Calculated properties

r2SCAN+rVV10 predicts that the reaction O-SiH(NMe2)2* + NH3 → O-Si(NH2)(NMe2)2* + H2 (co-reactant's ligand exchange; following O-H* + SiH(NMe2)3 → O-SiH(NMe2)2* + HNMe2; the grafted Si is bonded to one O of the surface) on α-cristobalite SiO2(101) with a single-silanol surface concentration of 4.9 × 10¹⁴ cm⁻² (1.63 nm² cell) (remark: not checked against measurements) has an adsorption energy prior to reaction (negative values indicate binding) of -0.65 eV, a reaction energy from separated reactants to separated products of -0.64 eV, an energy of the separated products relative to the separated reactants for the best site identified of -0.76 eV and a relative energy of the adsorbed product state before desorption (separated reactants = 0) of -0.26 eV. DFT-r2SCAN predicts that Ru substituting for Si at the coincidence interface of Si-terminated CoSi2(111) with Ru(0001) (one solute atom per 0.86 nm², matched at 7:13 surface cells, rotated by 5.2°, Ru strained by 2% and 2%) (remark: this method missed its lab check; an idealized interface, with no sites tried inside the Ru; the conductor would break within itself first) has a Rice-Wang ΔW_sep per solute, solute retained on the cleaved CoSi2 surface (< 0 embrittling) of -0.71 eV and a change in work of separation per unit area, solute on the CoSi2 fracture surface of -0.13 J m⁻². PBEsol ΔSCF on r2SCAN+rVV10 geometries predicts that a Cl atom (bonded to 3 Ta of the surface; one of 2 alike) of the adsorbed product of the step WCl4* → WCl3* + Cl* (earlier: WCl5 dissociates at its bond to Cl) on uncovered (110) face of tantalum (coverage 0.81 per nm²) (remark: not checked against measurements; the product may have lower forms) has a ΔBE(Cl 2p3/2) vs. Cl bonded to H in HCl(g) (adsorbate-free surface work function Φ added) of -2.77 eV. DFT-HSE06 gives Tc_Ti in rutile (titania) (charge -2, spin 3/2, about Cs symmetry, nucleus: O with 3 Ti at 1.87 to 2.03 Å, 4.58 Å from the atom with the most spin) (remark: this charge is never the stable one; the sign means little, as η is near 1) a quadrupolar coupling constant χ of oxygen-17 of 1.22 MHz and a nuclear quadrupole coupling asymmetry η of 0.99. DD-PBE0 on HSE06 geometries predicts that the C_O-Ca_Zr complex in monoclinic zirconium oxide (charge -1, spin 1/2, on the O site with 3 Zr at a mean 2.09 Å, about C1 symmetry, nucleus: Ca with 6 O at 2.21 to 2.42 Å, part of the defect, 2.99 Å from the atom with the most spin) (remark: the isotropic part lacks core polarization) has an isotropic hyperfine coupling constant a_iso of ⁴³Ca of 0.62 MHz and an anisotropic ⁴³Ca hyperfine constant b (A∥ = a + 2b) of -0.07 MHz. PBEsol on HSE06 geometries predicts that the P_Ge-O_i complex in zinc blende Si0.5Ge0.5 (an ordered alloy, charge 0, spin 1/2, about Cs symmetry, nucleus: Si with 1 P at 2.32 Å and 3 Ge at 2.37 to 2.41 Å, 2.32 Å from the atom with the most spin, mean of 2 alike) (remark: this charge is never the stable one; probably depends on the cell's size; sensitive to the k-mesh) has a Voronoi spin population of the atom of 0.051 electrons. HSE06 ΔSCF on r2SCAN+rVV10 geometries gives a C atom (bonded to 3 H and N; one of 4 alike) of intact adsorbed SiMe2(NMe2)2 on amorphous HfO2 with 6.7 F per nm² (coverage 0.84 per nm²) (remark: not checked against measurements; one small patch, and a learned potential made the glass; the surface is metastable, as it has a lower form) a C 1s XPS chemical shift vs. C bonded to 3 H and one N in gas-phase BDMADMS of 0.72 eV. ωB97M-V//ωB97X-D3(BJ) gives the gas-phase ligand exchange SiF4 + SiH2Cl2 → SiHF3 + SiHCl2F (remark: not checked against measurements) a 298 K reaction enthalpy of -2.0 kJ mol⁻¹, a reaction Gibbs free energy (T = 100 °C, p = 1 bar) of -9.0 kJ mol⁻¹, a reaction Gibbs free energy (T = 200 °C, p = 1 bar) of -10.8 kJ mol⁻¹, a reaction Gibbs free energy (T = 300 °C, p = 1 bar) of -12.7 kJ mol⁻¹ and a reaction Gibbs free energy (T = 400 °C, p = 1 bar) of -14.5 kJ mol⁻¹. ωB97M-V//ωB97X-D3(BJ) predicts that the pre-reaction complex of the gas-phase protolysis NbF5 + CH3SH → Nb(CH3S)F4 + HF (singlet) (remark: not checked against measurements) has an enthalpy at 298 K with respect to the infinitely separated reactants of -68.5 kJ mol⁻¹. DFT-PBEsol predicts that Lu-doped antipolar orthorhombic Pbca Hf0.5Zr0.5O2 with 6.25% Lu on the cation sites and 1.56% charge-compensating O vacancies on the O sites (clamped to the polar phase's (001) plane at -2% biaxial strain, in its own lowest orientation, one quasi-random Hf15Zr15Lu2O63 cell) (remark: not checked against measurements) has a pseudocubic lattice parameter, shortest axis of 4.944 angstrom, an intermediate edge length of the pseudocubic cell of 5.143 angstrom and a longest edge of the pseudocubic cell of 5.251 angstrom. optB88-vdW//rev-vdW-DF2 predicts that adsorbed CH3OH splitting into adsorbed CH3 and OH on Rh(211) predosed with 1.7 (EtCp) per nm² (1.78 nm² cell) (remark: not checked against measurements) has a reaction energy at infinite separation of the adsorbed species of -0.86 eV. r2SCAN+rVV10 gives the Ru/o-Hf0.5Zr0.5O2/Ru stack in short circuit ((111)-oriented Pca2_1 film, (0001)-oriented metal) (6 cation planes thick, ordered alloy, hcp Ru strained to fit the film, abrupt single-domain model, polarization counted from cubic fluorite, with Zr in place of all the outermost cations at its top interface) (remark: not checked against measurements) a polarisation-induced change in mean electron barrier Δφ_n (both interfaces, up state minus down state) of 0.04 eV, an energy difference between polarization states (up minus down) of -0.03 J m⁻² and a voltage on the top electrode that equalizes the depths of the two ferroelectric wells, to first order of 0.05 V.